First-principles data

Al(CH₃)₂Cl(ads) → Al(CH₃)₂(ads) + Cl(ads) on θ-CuAl₂(001) (Al termination, Cu precoverage 21.9 nm⁻²) (in-plane cell area 1.46 nm²) was studied in rev-vdW-DF2 (remark: this method missed its lab check on clean surfaces' barriers; the surface itself rearranges; the layer rearranges into a lower form than its reference; an adsorbed state may be short-lived; the layer has a lower arrangement that the search missed; the barrier may be too high, as the path starts above the reactants' lowest state; counts from the reactant's rearranged layer; the top may be too high, as its layer is in a higher form than the reactant's; the layer is metastable), where its reverse activation barrier from the separately adsorbed products equals 0.88 eV.
Within r²SCAN+rVV10, one Bi atom on free-standing monolayer 1H-MoS2 with two neighbouring empty S columns (where it lands, in a periodic sheet of 77 atoms) is found to have a highest filled level relative to the vacuum (on the atom's side) of -5.72 eV and a lowest empty level relative to the vacuum (on the atom's side) of -5.34 eV.
Within transition-state theory on r²SCAN+rVV10, H2 adsorbed on a full inhibitor layer of ethanol (bound by EtOH → C2H5O* + ½ H2; 4.7 per nm²) on bare Cu(111) (1.48 nm² cell) (remark: this method missed its lab check on layers' densities and losses) is found to have a log10 of the prefactor of molecular desorption in s⁻¹ (250 °C) of 11.8, a log10 of the rate constant of molecular desorption in s⁻¹ (150 °C) of 12.6, a log10 of the rate constant of molecular desorption in s⁻¹ (250 °C) of 12.5, a log10 of the rate constant of molecular desorption in s⁻¹ (350 °C) of 12.4 and a log10 of the rate constant of molecular desorption in s⁻¹ (450 °C) of 12.3.
Within r²SCAN+rVV10, the 6-cation-layer α-Al₂O₃(112̄0) slab (corundum, R3̄c) in vacuum (1 oxygen per 36 Å² of each face exchanged for 2 fluorine apiece, indices for lattice parameters 4.8, 4.8 and 13.0 Å) (remark: not checked against measurements) is found to have a mean bond length in cation layer 1 (counted from the surface, mean of both faces) of 1.866 Å, a mean bond length in cation layer 2 (counted from the surface, mean of both faces) of 1.897 Å and a mean bond length in cation layer 3 (counted from the surface, mean of both faces) of 1.899 Å.
Within ωB97M-V//ωB97X-D3(BJ), the gas-phase abstraction reaction of H atoms with HfF₄ to give HfF₃ and HF (remark: this method missed its lab check on transition metals' reaction enthalpies; strong spin-orbit coupling is left out) is found to have a reaction enthalpy at 298 K of 98.4 kJ/mol, a Gibbs energy of reaction at 100 °C and 1 bar of 79.8 kJ/mol, a Gibbs energy of reaction at 200 °C and 1 bar of 75.5 kJ/mol, a Gibbs energy of reaction at 300 °C and 1 bar of 71.6 kJ/mol and a Gibbs energy of reaction at 400 °C and 1 bar of 68.0 kJ/mol.
Within r²SCAN+rVV10 on rescaled rev-vdW-DF2 geometries, substitutional N on the Si site 0.5 Å below the Si/Ti-terminated C54-TiSi₂(131) surface (shortest axis a, longest axis c) (remark: the same calculation in rev-vdW-DF2 missed its lab check on pure metals; metastable, as a structure with a displaced host atom lies lower) is found to have a substitution energy (N taken from gaseous NH3 minus 3/2 H2, Si returned to solid Si) of 1.14 eV and a segregation energy (from the like site 4.6 Å deep, negative if this site is favored) of -1.60 eV.
Within ωB97M-V//ωB97X-D3(BJ), ion-pair production in the gas phase (e + SiO(OH)₂ → SiO(OH)⁺ + OH⁻ + e) (remark: not checked against measurements) is found to have a thermochemical threshold energy at 0 K of 12.79 eV.
polar orthorhombic (Pca21) Hf0.5Zr0.5O2 with La on 3.12% of the cation sites, Gd on 3.12% of the cation sites and compensating vacancies on 1.56% of the O sites (stress-free, one quasi-random Hf15Zr15LaGdO63 cell) was studied in r²SCAN+rVV10, where its density equals 8.169 g/cm³ and its effective polar phonon frequency equals 299 cm-1.
The mean spectrum of 8 random O atoms in a-InGaZnO (In:Ga:Zn = 5:1:6) (pristine, quenched model 4, 1 eV broadening, energies calibrated against the measured ZnO peak) was studied in r²SCAN with half a core hole (remark: such values missed their lab check; a learned potential made the glass), where its onset of the O K-edge absorption (where the cross-section reaches 0.25 Mb) equals 531.43 eV, its centroid of the O K-edge absorption (over 528 to 548 eV) equals 538.59 eV and its peak energy of the O K-edge absorption (the only peak) equals 535.9 eV.
Within r²SCAN with HSE06 band edges, Cd incorporated on the Ge sublattice (CdGe) in zinc-blende Ge₀.₅Si₀.₅ (chemical potentials referenced to the elemental phases) (remark: not checked against measurements) is found to have a formation energy with Fermi level in mid gap of 2.27 eV and a most stable charge with Fermi level in mid gap of -1 e.
Within PBE0-D3(BJ)//ωB97X-D3(BJ), the gas-phase dissociative ionization e⁻ + SiH2(OEt) → SiH2⁺ + OEt + 2 e⁻ (remark: not checked against measurements; a structure keeps a stray imaginary mode) is found to have a thermochemical threshold energy at 0 K of 12.64 eV.
Sc_Al at the (111) intrinsic stacking fault in AlSb (space group F4̄3m) (charge state 0) was studied in r²SCAN (VASP) (remark: not checked against measurements), where its segregation energy (on the site nearest the fault plane, negative if bound) equals -0.075 eV and its change in the fault energy per 1% of sites (of the Al sites, estimated for a dilute random solution) equals -1.1 mJ/m².